Simulation summary

With optB88-vdW, we obtain for a neutral N vacancy (next to 6 Hf) in Hf4NbC2N3 in C2/m (30-atom cell) an average DOS within approximately ±0.4 eV of the Fermi level of 0.293 states/eV per atom.
Calculations on lead incorporated on the silver sublattice in 2H delafossite silver aluminium oxide (1 in 8) with r2SCAN yield a ΔE_sub of 0.58 eV.
Calculations on Sc3As2Te in #194 with LDA yield an average DOS within approximately ±0.4 eV of the Fermi level of 0.313 states/eV per atom.
Calculations on Rb4AuICl2 in #10 with r2SCAN yield an a-axis lattice constant of 8.410 Å, a lattice parameter b of 4.857 Å and a unit cell dimension c of 8.525 Å.
Calculations on Hf2MoRu in #123 with PET-OMat-S (machine-learned potential) (remark: without LO-TO splitting) yield a maximum zone-center phonon frequency (no LO-TO splitting) of 191 cm-1.
Calculations on a neutral vacancy on the gallium sublattice (site 3 of 3) in Y2PdAu3Ga4 in #115 (30-atom cell) with HSE06 yield an average DOS within approximately ±0.4 eV of the Fermi level of 0.371 states/eV per atom.
With v2-sregTM, we obtain for a (010)-oriented ordered Zr0.5Ti0.5MoC2 surface in #12 (6.2 Å film) an average DOS within approximately ±0.2 eV of the Fermi level of 0.534 states/eV per atom.
Calculations on a (010)-oriented Ag2GeSTe2 surface in #36 (3.6 Å film) with HSE12s yield an ionisation energy of 5.82 eV.